First-principles data

## Rh4Sn3Ge in Pm, no. 6
DFT (r2SCAN) results
shear modulus μ: 50.8 GPa
elastic modulus: 136 GPa
Poisson's ratio: 0.34
ρ: 9.73 g cm⁻³
K: 133 GPa
universal anisotropy index A^U: 1.9

## SrCuAl2 in Cmcm, no. 63
DFT (r2SCAN) results
shear modulus μ: 38.9 GPa
elastic modulus: 93.8 GPa
Poisson's ratio: 0.21
ρ: 3.93 g cm⁻³
K: 51.6 GPa
universal anisotropy index A^U: 0.56

## CdPdPt2O6 in Cmmm, no. 65
DFT (r2SCAN) results
shear modulus μ: 72.9 GPa
elastic modulus: 196 GPa
Poisson's ratio: 0.35
ρ: 10 g cm⁻³
K: 213 GPa
universal anisotropy index A^U: 0.97

## Sr2Bi2O5 in P21/m, no. 11
DFT (r2SCAN) results
shear modulus μ: 28.4 GPa
elastic modulus: 71.5 GPa
Poisson's ratio: 0.26
ρ: 6.55 g cm⁻³
K: 46.5 GPa
universal anisotropy index A^U: 0.59
measured: Sr2Bi2O5 (phase not stated): density = 6.628 g/cm³ (from XRD lattice parameters)

## Tb3Os4Ge13 in Pm-3n
DFT (r2SCAN) results
shear modulus μ: 71.7 GPa
elastic modulus: 181 GPa
Poisson's ratio: 0.26
ρ: 9.84 g cm⁻³
K: 128 GPa
universal anisotropy index A^U: 0.04

## Ba7La in Fm-3m, no. 225
DFT (r2SCAN) results
shear modulus μ: 4.1 GPa
elastic modulus: 10.8 GPa
Poisson's ratio: 0.31
ρ: 3.71 g cm⁻³
K: 9.4 GPa
universal anisotropy index A^U: 13

## C4H4CuIN2S in P-1, no. 2
r²SCAN+rVV10 results
shear modulus μ: 8.1 GPa
elastic modulus: 21.1 GPa
Poisson's ratio: 0.30
ρ: 2.94 g cm⁻³
K: 15.5 GPa
universal anisotropy index A^U: 2.9

## Ba8As3P2 in P2/m, no. 10
r²SCAN+rVV10 results
shear modulus μ: 8.6 GPa
elastic modulus: 22.8 GPa
Poisson's ratio: 0.32
ρ: 4.29 g cm⁻³
K: 20.6 GPa
universal anisotropy index A^U: 3.0

## MgPtSi in Pnma, no. 62
DFT (r2SCAN) results
shear modulus μ: 43.3 GPa
elastic modulus: 117 GPa
Poisson's ratio: 0.35
ρ: 8.56 g cm⁻³
K: 129 GPa
universal anisotropy index A^U: 1.0

## Ag2MgTeS4 in Imma, no. 74
DFT (r2SCAN) results
shear modulus μ: 25.6 GPa
elastic modulus: 69.0 GPa
Poisson's ratio: 0.34
ρ: 5.21 g cm⁻³
K: 73.9 GPa
universal anisotropy index A^U: 0.06

## C6H2KN3O7 in P21/m, no. 11
r²SCAN+rVV10 results
shear modulus μ: 6.6 GPa
elastic modulus: 18.1 GPa
Poisson's ratio: 0.37
ρ: 2.11 g cm⁻³
K: 19.7 GPa
universal anisotropy index A^U: 13

## TiVMoRh in F-43m, no. 216
DFT (r2SCAN) results
shear modulus μ: 99.7 GPa
elastic modulus: 260 GPa
Poisson's ratio: 0.31
ρ: 8.60 g cm⁻³
K: 224 GPa
universal anisotropy index A^U: 0.58

## Sc6MnCu5 in Immm, no. 71
DFT (r2SCAN) results
shear modulus μ: 38.9 GPa
elastic modulus: 102 GPa
Poisson's ratio: 0.31
ρ: 5.11 g cm⁻³
K: 88.8 GPa
universal anisotropy index A^U: 0.26

## BaZnSbF in P4/nmm
DFT (r2SCAN) results
shear modulus μ: 19.9 GPa
elastic modulus: 52.3 GPa
Poisson's ratio: 0.31
ρ: 5.89 g cm⁻³
K: 45.6 GPa
universal anisotropy index A^U: 0.69

## C2H6MnO6S in Fddd, no. 70
r²SCAN+U+rVV10 results
shear modulus μ: 18.2 GPa
elastic modulus: 47.1 GPa
Poisson's ratio: 0.30
ρ: 2.46 g cm⁻³
K: 33.7 GPa
universal anisotropy index A^U: 1.2

## MgPd2Zn2 in C2/m, no. 12
DFT (r2SCAN) results
shear modulus μ: 26.3 GPa
elastic modulus: 73.1 GPa
Poisson's ratio: 0.39
ρ: 8.29 g cm⁻³
K: 112 GPa
universal anisotropy index A^U: 21